## ZrSi2 (Cmcm, No. 63)
PBEsol on rescaled r²SCAN geometries results
bulk electronic density of states at E_F: 0.217 states/(eV atom)